DFT results

At the rev-vdW-DF2 level, NH$_3$ adsorbed on ethylbenzene-precovered Mo(110) (1.1 PhEt/nm²) (1.75 nm² cell, PhEt: ethylbenzene) shows a total net Bader charge summed over the adsorbate atoms of 0.03 e, an adsorbate-induced work function change of -0.32 eV and a top harmonic vibrational frequency of the adsorbed species of 3426 cm⁻¹.

According to rev-vdW-DF2, Co(tmeda)(CH3)Cl adsorbed on Al/Co-terminated CoAl(110) (tmeda: tetramethylethylenediamine) (remark: some starts fell apart, so it may be short-lived) has a total net Bader charge summed over the adsorbate atoms of -0.94 e, a ΔΦ (after minus before adsorption) at one adsorbate per 1.6 nm² of -1.53 eV and a top harmonic vibrational frequency of the adsorbed species of 3055 cm⁻¹.